Within HSE06, (Y, V) co-doped monoclinic HfO₂ (P21/c) with 3.12% Y and 3.12% V on the cation sites (relaxed lattice parameters and positions (zero stress), one Hf₃₀YVO₆₄ SQS, no configurational averaging) (remark: not checked against measurements) is found to have a calculated bandgap energy (counting any defect levels) of 3.27 eV.
Within DD-PBE0 on r2SCAN+rVV10 geometries, a perovskite superlattice with SrTiO₃ and SrZrO₃ layered parallel to the (110) plane (alternating blocks of 3 and 1 cation layers, unstressed cell, SG P21) (remark: not checked against measurements) is found to have a calculated bandgap energy of 3.93 eV.
Mg/Zr co-substituted wurtzite Al₀.₇₅Sc₀.₂₅N with cation-site fractions of 8.33% Mg and 8.33% Zr (zero external stress, single Al₂₈Sc₁₂Zr₄Mg₄N₄₈ SQS cell, concerted ferroelectric switching via layered hexagonal geometry) was studied in HSE06 on r2SCAN+rVV10 geometries, where its calculated bandgap energy (at the transition state) equals 2.56 eV.
zb-ZnO:Ga with Ga on 12.5% of cation sites and compensating cation vacancies on 6.25% (relaxed lattice parameters and positions (zero stress), one Zn₃₉Ga₆O₄₈ SQS, no configurational averaging) was studied in PBEsol (remark: the same calculation in HSE06 missed its lab check), where its calculated bandgap energy (counting any defect levels) equals 0.63 eV.
antipolar orthorhombic (Pbca) HfO2 with N on 1.56% of the anion sites and F on 1.56% of the anion sites (Hf₃₂O₆₂NF supercell, cell shape and volume relaxed to zero stress) was studied in PBEsol (remark: not checked against measurements), where its calculated bandgap energy (counting any defect levels) equals 3.81 eV.
a cell of 16 SrO formula units in the NaCl structure with 1 Ba substituting for Sr (stress-free, space group Im-3m) was studied in DD-PBE0 on r2SCAN+rVV10 geometries (remark: not checked against measurements), where its calculated bandgap energy equals 5.36 eV.
Pbcn-Hf₀.₅Zr₀.₅O₂ containing 3.12 at.% Sc (cation basis) and 1.56 at.% F (anion basis) (relaxed lattice parameters and positions (zero stress), one Zr₁₆Hf₁₅ScO₆₃F SQS, no configurational averaging) was studied in HSE06 on r2SCAN+rVV10 geometries (remark: not checked against measurements), where its calculated bandgap energy (counting any defect levels) equals 6.24 eV.
Within PBEsol, TiO₂:Sb (anatase, 4 Sb in place of Ti plus 1 vacant Ti site per 12 f.u.) (space group P1, fully optimized lattice, most stable atomic arrangement found) (remark: not checked against measurements) is found to have a calculated bandgap energy of 2.73 eV.
Within HSE06 on r2SCAN+rVV10 geometries, planar-constrained hexagonal h-AlN with 16.7% of the cations replaced by Ca and 16.7% by Zr (in-plane cell vectors of the wurtzite phase's (0001) plane scaled by 0% biaxial strain, one special quasi-random Al₃₂Ca₈Zr₈N₄₈ cell) (remark: this method missed its lab check) is found to have a calculated bandgap energy (counting any defect levels) of 1.71 eV.
an antiparallel bilayer of H-WTe2 on GaS in AbbA CbC stacking (stacking written from the bottom layer up, anion sites capitalized, lattice mismatch fully accommodated by strain) was studied in rev-vdW-DF2 (remark: not checked against measurements), where its calculated bandgap energy equals 1.00 eV.
B1-phase ZnO with Hf occupying 4.17% of the cation sites and 4.17% of the cation sites vacant for charge compensation (relaxed lattice parameters and positions (zero stress), one Zn₄₄Hf₂O₄₈ SQS, no configurational averaging) was studied in HSE06 on r2SCAN+rVV10 geometries (remark: this method missed its lab check), where its calculated bandgap energy (counting any defect levels) equals 2.80 eV.
Within PBEsol, α-In₂Se₃-type monolayer GaInS₃ (S-Ga-S-In-S, bottom to top) (reversed state with the fourfold cation uppermost, in-plane lattice held at the polar value, polar state having the fourfold cation beneath) (remark: not checked against measurements) is found to have a calculated bandgap energy of 1.58 eV.
Within LDA, rock salt AlN with Sr on 4.17% of the cation sites and Ge on 4.17% of the cation sites (stress-free, one quasi-random Al44Sr2Ge2N48 cell) (remark: the same calculation in HSE06 missed its lab check) is found to have a calculated bandgap energy (counting any defect levels) of 2.59 eV.
the 8-formula-unit perovskite CaTiO₃ cell containing 2 Na in place of Ca and 1 vacant O site (space group P1, fully optimized lattice, most stable atomic arrangement found) was studied in HSE06 on r2SCAN+rVV10 geometries (remark: not checked against measurements), where its calculated bandgap energy equals 3.93 eV.
Within HSE06 on r2SCAN+rVV10 geometries, a vdW bilayer of In₂S₃ with α-In₂Se₃-type layers stacked AcBbA BcCaB and their four-coordinate sides in contact (ε_xx = ε_yy = -4%, atomic planes listed from the bottom, A/B/C for anions and a/b/c for cations) (remark: not checked against measurements; a layer's own planes slip at some shifts, so it may keep its form only by symmetry) is found to have a calculated bandgap energy of 1.84 eV.
Within HSE06, P21/c HfO₂ co-doped with 12.5% Y and 6.25% Ge on the cation sublattice, charge-compensated by vacancies on 3.12% of O sites (relaxed lattice parameters and positions (zero stress), one Hf₂₆Y₄Ge₂O₆₂ SQS, no configurational averaging) (remark: not checked against measurements) is found to have a calculated bandgap energy (counting any defect levels) of 5.32 eV.